PbSnTl2Te3 (No. 8) by r²SCAN (remark: without LO-TO splitting) -> highest optical phonon frequency at Γ 143 1/cm
InAlOs2O8 (No. 2) by DFT-LDA -> theoretical band gap 0.00 eV
TaNb3As2P2 (Cm), -2.4% biaxial strain in the (001) plane by GGA-PBEsol (remark: without LO-TO splitting) -> highest optical phonon frequency at Γ 414 1/cm
AlGa3N3Sb (No. 8), -1.2% biaxial strain in the (001) plane by BEEF-vdW -> mean atomic volume 15.1 A^3/atom
GaAlN2 (No. 160) by r²SCAN -> ε(0) 8.9
NaYSSe (No. 35), on the lattice of YAgSSe by evGW0@PBEsol -> theoretical minimum direct energy gap 3.389 eV
zinc-blende BeSe (F-43m), at 5 GPa by GGA-PBEsol -> mean atomic volume 15.9 A^3/atom
Mo2IrSi3 (P4/mmm) by AM05 -> mean atomic volume 13.4 A^3/atom